Calculated properties

KBa2Br5 (Immm); r2SCAN+rVV10; m_h* (∥ a): 6.8 m_0; b-axis hole effective mass: 18 m_0; m*_h,∥c: 26 m_0
Sm2PuN4 (Pbam); r²SCAN; net magnetisation without the 4f contribution: 0.00 μB per formula unit
Gd(NO3)(OH)2 (P21); r2SCAN+rVV10; θ_CW: -4.8 K
YFeSi3 (I4mm); r²SCAN; heat of formation: -0.48 eV/atom